Calculated properties

Compound; Symmetry; System; Theory; Remark; Formation energy [eV per atom]
LaYAl2O6; P4/mmm, no. 123; -; DFT (PBEsol); -; -3.32
CsLaSeTe; Pmm2, no. 25; -; DFT (PBE); -; -1.39
ordered GaTe0.5Se0.5; P-6m2, no. 187; -; PBE+D3(BJ); -; -0.41
PbCdTe2; R-3m, no. 166; -; PET-OMat-S (machine-learned potential); -; -0.35
SmY2O4Cl; P4/mmm; -; DFT (PBE); -; -3.13
CaZrC4; P-1; -; SevenNet-0 (machine-learned potential); -; -0.08
AlBSb2; Pmma, no. 51; -; MACE-MPA-0 (machine-learned potential); doubtful: it includes the strain energy of another functional's geometry; 0.63
InLi3O2; Cmce, no. 64; -; DFT (PBEsol); -; -1.26
ordered Sn0.75Ge0.25O; Cm, no. 8; -; r2SCAN meta-GGA; doubtful: it includes the strain energy of another functional's geometry; -1.14
ordered Al0.5Ga0.5Sb; P-4m2, no. 115; -; PET-OMAD-S (machine-learned potential); -; -0.12
ordered PbZr0.5Ti0.5O3; P4/mmm, no. 123; optimized from a Cmmm geometry; r2SCAN meta-GGA; -; -2.63
PbSi5; C2/m, no. 12; -; DFT (PBEsol); -; 0.19
Pb2AlNbO6; Pmm2, no. 25; -; DFT-LDA; -; -2.49
ordered Ni2Ge0.5Si0.5; P-6m2, no. 187; -; DFT (PBE); -; -0.38
Pb2SnTiO6; P4/mmm, no. 123; -; DFT (PBE); -; -1.80
PdCo3Ge2Si2; Pm, no. 6; -; rev-vdW-DF2; doubtful: it includes the strain energy of another functional's geometry; -0.39
ordered ReSSe0.5Te0.5; P3m1, no. 156; -; DFT-LDA; -; -0.21
LaMn2Pt2As6; C2/c, no. 15; -; DFT (PBE); -; -0.42
Mn6O5F7; C2, no. 5; -; PBE+U; -; -2.45
ordered Si0.375Ge0.625; Cm, no. 8; -; LAK; -; 0.05
Pb2ZrGeO6; Amm2, no. 38; -; DFT (PBEsol); -; -1.99
CsLuCuO3; Imm2, no. 44; -; DFT (PBE); -; -1.48
Li3Ga2FeS6; -; free-standing 2D crystal; r2SCAN+rVV10; not the ground state; -0.88
NbV3C4; Pm-3m, no. 221; -; PET-OMat-S (machine-learned potential); -; -0.42